Simulation summary

r2SCAN run on CrTiO4 (chromium titanium oxide) (I41md) finished: computed electronic band gap = 0.00 eV
r2SCAN run on Th-Pd-Ga compound Th3Pd2Ga9 (Immm) finished: mass per unit volume = 9.38 g cm⁻³, formation energy ΔEcp relative to the most competing phases = 52 meV/atom, cohesive energy (E_coh) = 4.32 eV/atom, Fermi-level density of states = 0.35 per eV per atom
r²SCAN+rVV10 run on CrNbF6 (chromium niobium fluoride) (P-1) finished: maximum magnetic moment on an individual atom = 3.03 μB, spontaneous magnetization = 0.55 T, magnetic energy difference ΔE = E_other − EFM (lowest-energy other order) = 1 meV per magnetic atom
PBE run on AlHF2 (Ima2) finished: magnetization M = 0.00 μB per atom
HSE06 run on Pb2ThO4 (lead thorium oxide) (I4/mmm) finished: computed electronic band gap = 2.71 eV
r2SCAN run on CuNiF4 (copper nickel fluoride) (P-421m) finished: enthalpy of formation = -2.03 eV/atom
r²SCAN linear response, Monte Carlo run on SrVH2O (I4/mcm) finished: linear-response Néel temperature TN = 598 K
r²SCAN+rVV10 run on NaTcCl6 (sodium technetium chloride) (R-3) finished: maximum magnetic moment on an individual atom = 1.52 μB, spontaneous magnetization = 0.12 T, abs((N_↑ − N_↓)/(N_↑ + N_↓)) at EF = 100 %, magnetic energy difference ΔE = E_other − EFM (lowest-energy other order) = 26 meV per magnetic atom